Simulation summary

| Compound | Space group | Theory | Remark | Energy of mixing from Cu3AgO4 and Li3AgO4 in the Pmmm structure [meV/atom] |
|---|---|---|---|---|
| Li2CuAgO4 | Pmm2 | r²SCAN | doubtful: the cell and its end members may not have kept one structure | -59.96 |